- beta-sodium metaaluminate(010) surface, film thickness 3.5 Å: GGA-PBE conduction band minimum below the vacuum level 2.72 eV
- ordered Mg0.5Zn0.5O(11-20) surface in P3m1, film thickness 8.2 Å: GGA-PBE conduction band minimum below the vacuum level 3.67 eV
- corundum-type In2O3 in R-3c, (0001) surface, 7.3 Å film: revPBE+D3(BJ) conduction band minimum below the vacuum level 4.92 eV [expt.: In2O3 (Ia-3): electron affinity 4.5 eV]
- M'-YTaO4 in P2/c, (010) surface, 16.3 Å film: vdW-DF2 conduction band minimum below the vacuum level 3.70 eV
- SnSiO4 in Cmmm, (010) surface, 9.7 Å film: HSE06@PBE conduction band minimum below the vacuum level 5.24 eV
- Y2ScAlO6(11-20) surface in P-6m2, film thickness 7.0 Å: r²SCAN conduction band minimum below the vacuum level 1.63 eV
- AlBN2, slab model of the (11-20) surface, thickness ≈ 7 Å, indexed as {110} in the underlying cubic cell, As substituted for the outermost Al: optB88-vdW conduction band minimum below the vacuum level 3.66 eV
- GeCr2SiSe6, atomically thin sheet: LDA (remark: doubtful) conduction band minimum below the vacuum level 4.93 eV
- ordered Hf0.25Zr0.75O2(010) surface in Immm, film thickness 10.4 Å: GGA-PBE conduction band minimum below the vacuum level 4.35 eV
- r-boron nitride, atomically thin sheet, 1-layer slab: r2SCAN+rVV10 conduction band minimum below the vacuum level 0.87 eV [expt.: BN (cubic, F-43m): electron affinity -0.3 eV]
- lithium fluoride(001) surface, film thickness 10.0 Å: HSE06@PBE conduction band minimum below the vacuum level 0.71 eV [expt.: LiF (Fm-3m): electron affinity 1 eV (nanostructure, 15 nm nanocrystalline film on Si(001), not epitaxial, (e)]
- skippenite (Bi2Se2Te) in R-3m, sheet, 1 layer: r2SCAN+rVV10 conduction band minimum below the vacuum level 4.67 eV
- InGaZnO4 in R3m, (11-20) surface, 6.6 Å film: r2SCAN+D3(BJ) conduction band minimum below the vacuum level 4.39 eV
- α-cristobalite silicon dioxide(100) surface, film thickness 5.0 Å: r²SCAN conduction band minimum below the vacuum level 2.30 eV [expt.: SiO2 (amorphous): electron affinity 0.9 eV (298 K)]
- 3C-silicon carbide(110) surface, 12.4-Å-thick slab passivated with hydrogen: GGA-PBE conduction band minimum below the vacuum level 3.25 eV
- rutile titania(110) surface in P42/mnm, film thickness 6.4 Å: rVV10 conduction band minimum below the vacuum level 5.17 eV [expt.: TiO2 (rutile, P42/mnm): electron affinity 3.9 eV (approximate)]